According to DLPNO-CCSD(T)/CBS//B3LYP-D4 plus ωB97M-V/SMD solvation with no outer waters, [VO(O2)(H2O)4]⁺(aq) + H2O2(aq) ⇌ [VO(H2O2)(O2)(H2O)3]⁺(aq) + H2O (ligand, in any protonation state: peroxide) (remark: not checked against measurements, and ωB97M-V/SMD's mean absolute error on binding constants is 8.1 log units) has a log10 of the equilibrium constant at 25 °C of -5.4. At the PBE0-D3(BJ)/SMD//B3LYP-D4 with no outer waters level, the aqueous equilibrium [WO2F(OH)2(H2O)]⁻ + HF ⇌ [WO2F2(OH)(H2O)]⁻ + H2O (remark: not checked against measurements, and ωB97M-V/SMD's mean absolute error on binding constants is 8.1 log units) shows a log10 of the equilibrium constant at 25 °C of 7.9. At the ωB97M-V/SMD//B3LYP-D4 with 12 explicit outer waters plus a DLPNO-CCSD(T) correction found without them level, the aqueous ligand substitution [HfF2(OH)2(H2O)2] + HF → [HfF3(OH)(H2O)2] + H2O (remark: not checked against measurements, and ωB97M-V/SMD's mean absolute error on binding constants is 1.8 log units) shows a log10 of the equilibrium constant at 25 °C of 10.3. According to ωB97M-V/C-PCM//B3LYP-D4 with no outer waters, the addition of neutral HF to [SbF(OH)2(H2O)] yielding [SbF2(OH)(H2O)2] in aqueous medium (remark: not checked against measurements, and ωB97M-V/SMD's mean absolute error on binding constants is 8.1 log units) has a log10 of the equilibrium constant at 25 °C of 5.0. At the r2SCAN-D4/SMD//B3LYP-D4 with no outer waters and a literature proton hydration energy level, the aqueous equilibrium [PtCl5(OH)]²⁻ + Cl⁻ + H⁺ ⇌ [PtCl6]²⁻ + H2O (remark: not checked against measurements, and ωB97M-V/SMD's mean absolute error on binding constants is 8.1 log units) shows a log10 of the equilibrium constant at 25 °C of 12.6. At the PBE0-D3(BJ)/SMD//B3LYP-D4 with 12 explicit outer waters level, the aqueous equilibrium [NbO(OH)4(H2O)]⁻ + C6H6O2 ⇌ [NbO(C6H4O2)(OH)2(H2O)]⁻ + 2 H2O (ligand, in any protonation state: catecholate) (remark: not checked against measurements, and ωB97M-V/SMD's mean absolute error on binding constants is 1.8 log units) shows a log10 of the equilibrium constant at 25 °C of 9.6. At the ωB97M-V/SMD//B3LYP-D4 with 12 explicit outer waters plus a DLPNO-CCSD(T) correction found without them level, the aqueous ligand substitution [B(HO2)(OH)3]⁻ + H2O2 → [B(HO2)2(OH)2]⁻ + H2O (ligand, in any protonation state: peroxide) (remark: not checked against measurements, and ωB97M-V/SMD's mean absolute error on binding constants is 1.8 log units) shows a log10 of the equilibrium constant at 25 °C of 3.8. At the ωB97M-V/C-PCM//B3LYP-D4 with no outer waters level, the aqueous equilibrium [TeO(OH)5]⁻ + C6H6O2 ⇌ [TeO(C6H4O2)(OH)3]⁻ + 2 H2O (ligand, in any protonation state: catecholate) (remark: not checked against measurements, and ωB97M-V/SMD's mean absolute error on binding constants is 8.1 log units) shows a log10 of the equilibrium constant at 25 °C of 6.0.